Calculated properties

| crystal | space group | case | method | remark | ionization energy [eV] |
|---|---|---|---|---|---|
| SrMg2As2 | P-3m1, no. 164 | (11-20)-oriented surface, film thickness 13.2 Å | HISS | - | 4.8 |
| RbNa2SbO4 | I-42m, no. 121 | (100)-oriented surface, film thickness 14.9 Å | HSE06 | - | 7.3 |
| RaBe2P2 | I4/mmm, no. 139 | (100)-oriented surface, film thickness 5.6 Å | r2SCAN | - | 3.9 |
| ordered In0.25Al0.75P0.5As0.5 | R3m, no. 160 | (11-20)-oriented surface, film thickness 6.0 Å | HSE06 | - | 5.9 |
| NaCd4P3 | R-3m, no. 166 | (11-20)-oriented surface, film thickness 4.3 Å | r2SCAN | - | 3.7 |
| Rb2TeSe2 | Cmc21, no. 36 | (110)-oriented surface, film thickness 19.0 Å | MS0 | - | 4.1 |
| Zn5SSe2Te2 | I-4m2 | (100) surface, 6.1 Å film | HISS+SOC | - | 5.9 |
| KHoS2 | R-3m, no. 166 | (11-20)-oriented surface, film thickness 4.0 Å | PBEsol | not the ground state | 4.9 |